Computed values

A K interstitial defect (K(i)) in fluorite CaF2 (most stable configuration on the diffusion path) was studied in r²SCAN (remark: not checked against measurements), where its diagonal component of the isotropic elastic dipole tensor, P_11 = P_22 = P_33 (charge state +1, E_F at VBM, positive for lattice expansion) equals 11.5 eV.

Within DD-r2SCAN, the Li-Cu pair (Li(i)–Cu(Ga)) in cubic GaAs (lowest-energy configuration for each charge state) is found to have a diagonal component of the isotropic elastic dipole tensor, P_11 = P_22 = P_33 (charge state -1, E_F at VBM, positive for lattice expansion) of 0.6 eV.